formula & system & theory & remark & core-level Ta 4f7/2 binding-energy shift (relative to Ta bonded to 4 N in gaseous Ta(NtBu)(NEt2)3) [eV] \\
\hline
β-Si₃N₄ (0001) surface without adsorbates & Ta atom (bonded to 4 N and H, and to N of the surface) of intact adsorbed Ta(NtBu)(NEt2)3, adsorbed at a surface density of 0.67 × 10¹⁴ per cm² & HSE06 ΔSCF on r2SCAN+rVV10 geometries & not checked against measurements; the surface is metastable, as it has a lower form; less sure for a transition metal in a compound & 1.83 \\